First-principles data

When the Al0.125In0.875P/In0.8125Al0.0625Ga0.125As0.5P0.5 interface on a (001) Al0.125In0.875P substrate is calculated with HSE06 with spin–orbit coupling, the band offset CBM(In0.8125Al0.0625Ga0.125As0.5P0.5) − CBM(In0.875Al0.125P) is -0.291 eV, the band offset VBM(In0.875Al0.125P) − VBM(In0.8125Al0.0625Ga0.125As0.5P0.5) is -0.332 eV, the computed Eg(In0.875Al0.125P) is 1.667 eV and the computed Eg(In0.8125Al0.0625Ga0.125As0.5P0.5) is 1.045 eV.

We ran dielectric-dependent PBE0 on amorphous Ta0.6Ti0.4O1.97N0.22 on a 4H-SiC substrate (remark: a learned potential made the glass) and found that its computed insulator band gap is 4.569 eV.

We ran r2SCAN+rVV10 on SiB3(110)/CaPtO3(010) and found that its ideal work of separation (W_sep) is 4.58 J/m2, its closest atomic contact across the interface is 1.63 Å and its dipole-induced potential shift at the interface is -2.69 eV.

When crystalline HfNb deposited on amorphous ZrO2, with 7 interfacial O atoms per nm² is calculated with r2SCAN with HSE06 band edges (remark: a learned potential made the glass; doubtful), the p-type Schottky barrier is 4.367 eV.

When β-Ga2O3/β-In0.25Ga1.75O3 on β-Al0.5Ga1.5O3(010) is calculated with a dielectric-dependent hybrid with spin–orbit coupling (remark: this method failed a lab check: barrier for holes), the band offset VBM(β-Ga2O3) − VBM(β-In0.25Ga1.75O3) is -0.006 eV.

We ran r2SCAN+rVV10 on a film of TiAl(101) on Ta-terminated TaN(10−11) (tungsten carbide structure) (remark: this method failed its lab check) and found that its separation work is 3.89 J/m2, its work of adhesion (limited to the metal's work of cohesion) is 3.89 J/m2 and its contact angle (CA) is 26 °.

We ran r2SCAN+rVV10 with HSE06 band edges on Sb2S3(100) with a SrHg(110) overlayer (remark: this method failed a lab check: a barrier's change between two metals on one substrate) and found that its n-type Schottky barrier is 0.53 eV and its p-type Schottky barrier is 1.25 eV.

When ZnS0.375Te0.625/Zn0.1875Mg0.8125S0.5625Te0.4375 on InP(110) is calculated with HSE06 with spin–orbit coupling, the band offset CBM(Zn0.1875Mg0.8125S0.5625Te0.4375) − CBM(ZnS0.375Te0.625) is 0.275 eV, the band offset VBM(ZnS0.375Te0.625) − VBM(Zn0.1875Mg0.8125S0.5625Te0.4375) is 0.593 eV, the computed Eg(ZnS0.375Te0.625) is 1.790 eV and the computed Eg(Zn0.1875Mg0.8125S0.5625Te0.4375) is 2.658 eV.

When a Nb2AlC/InP(001) Schottky junction is calculated with DFT (r2SCAN), the specific interfacial energy is 0.16 J/m2.

We ran hybrid DFT (HSE06) on H interstitial at the interface between TiC(111) and 4H-SiC(000-1) (2D concentration of 3.05×10¹⁴ atoms per cm²) (remark: a lone dopant may differ; an idealized interface; the same calculation in r2SCAN failed its lab check on Si and Ge) and found that its ΔSBH for electrons (doped − undoped) is 0.09 eV.

We ran a dielectric-dependent hybrid with spin–orbit coupling on the Pb0.5Sr0.5ZrO3/Sr0.5Ca0.5Zr0.75Sn0.25O3 interface on a (001) Sr0.5Ca0.5Zr0.75Sn0.25O3 substrate (remark: this method failed a lab check: barrier for electrons) and found that its band offset CBM(Sr0.5Ca0.5Zr0.75Sn0.25O3) − CBM(Sr0.5Pb0.5ZrO3) is 0.808 eV.

We ran r2SCAN+rVV10 on HfPdSn(100)/MgSe(100) and found that its ideal work of separation (W_sep) is 1.03 J/m2, its closest atomic contact across the interface is 2.61 Å and its dipole-induced potential shift at the interface is 0.39 eV.

When an Er/Si(111) Schottky junction is calculated with DFT (r2SCAN), the specific interfacial energy is -1.64 J/m2.

We ran r2SCAN+rVV10 on CoSn(0001)/ZnTiO3(0001) (remark: this method failed a lab check: work of separation) and found that its ideal work of separation (W_sep) is 1.37 J/m2.

When P4/mcc NbTe4(110) on F-43m BAs(110) is calculated with r2SCAN+rVV10 with HSE06 band edges (remark: this method failed a lab check: a barrier's change between two metals on one substrate), the n-type Schottky barrier is 1.61 eV and the p-type Schottky barrier is 0.14 eV.

When crystalline TaTiN2 on amorphous Al2O3 with 2 O/nm² between them is calculated with DFT (r2SCAN) (remark: a learned potential made the glass; this method failed its lab check), the effective work function of the metal on the dielectric is 3.787 eV.

When cubic ZnS(110) with an Al(110) overlayer is calculated with r2SCAN+rVV10 with HSE06 band edges (remark: this method failed a lab check: a barrier's change between two metals on one substrate), the n-type Schottky barrier is 1.20 eV and the p-type Schottky barrier is 2.21 eV. As measured, Al on ZnS has a Schottky barrier for electrons of 0.8 eV (300 K, n-type).

We ran DFT (r2SCAN) on a PtSn/3C-SiC(001) Schottky junction and found that its specific interfacial energy is 1.23 J/m2.

We ran r2SCAN with hybrid band edges on amorphous Ba0.7Al0.3O1.15 on a 4H-SiC substrate (remark: a learned potential made the glass) and found that its valence-edge offset (barrier for holes) is 1.423 eV.

When the AgInTe2(110)/CdZnTe2(100) [zincblende (110)] heterointerface is calculated with r2SCAN+rVV10 with dielectric-dependent hybrid r2SCAN band edges (remark: not checked against measurements), the band offset VBM(AgInTe2) − VBM(CdZnTe2) is 0.28 eV and the band offset CBM(AgInTe2) − CBM(CdZnTe2) is -0.61 eV.

We ran r2SCAN+rVV10 on P-62m Pd2Si(11-21) on F-43m ZnTe(110) and found that its closest atomic contact across the interface is 2.52 Å and its dipole-induced potential shift at the interface is 0.52 eV.

When Cu interstitial at the NiSi(101)/Si(111) interface (2D concentration of 1.95×10¹⁴ atoms per cm²) is calculated with DFT (r2SCAN) (remark: another sort of site lies lower; a lone dopant may differ; an idealized interface; this method failed its lab check), the E(impurity at interface) − E(impurity in bulk Si) is -1.80 eV, the impurity segregation energy (interface minus bulk NiSi) is -1.83 eV, the dopant energy difference (NiSi interior minus Si interior) is 0.03 eV and the ΔSBH for electrons (doped − undoped) is 0.10 eV.

We ran hybrid DFT (HSE06) on Ni interstitial at the abrupt Si(110)/SiO2 interface (2D concentration of 1.59×10¹⁴ atoms per cm²) (remark: energies inside the insulator are largely the cost of charging the slab; an idealized interface; this method failed its lab check) and found that its energy of an interstitial in bulk Si relative to the main interface site is 0.11 eV and its relative energy of the interface interstitial (main interface site as zero) is 0.00 eV.

When TiAl(101)/AlN(11-20) is calculated with r2SCAN+rVV10, the closest atomic contact across the interface is 1.97 Å and the dipole-induced potential shift at the interface is 0.51 eV.